Computed values

1. reconstructed amorphous SiO$_{2}$ with OH, plus 5.5 HF per nm², recoil ejection of SiF3 from the surface, 23.74 eV center-of-mass recoil of SiF$_{3}$ along the outward normal, with its Si atom 1.77 Å below the highest atom and 2 Si-O bonds to the substrate, cell area 1.45 nm², T = 0 K, one trajectory: r2SCAN molecular dynamics (remark: a learned potential made the glass) magnetic moment within the SiF3's atomic spheres (at 69.27 fs) 0.28 μB, magnetic moment within the SiF3's atomic spheres (at 84.94 fs) 0.36 μB, magnetic moment within the SiF3's atomic spheres (at 101.28 fs) 0.47 μB, magnetic moment within the SiF3's atomic spheres (at 117.78 fs) 0.50 μB